With PBEsol on rescaled r²SCAN geometries, we obtain for the C-O interstitial pair in Ru [P63/mmc, hexagonal] (96-site supercell) (remark: not checked against measurements; may not be converged with the cell's size; only an order of magnitude, with no vibrational entropy) a log10 of the equilibrium pairing constant (the pairs' concentration over the product of the lone atoms', all per host atom, in dilute solution at 100 °C) of 1.1 and a log10 of the equilibrium pairing constant (the pairs' concentration over the product of the lone atoms', all per host atom, in dilute solution at 400 °C) of 0.9.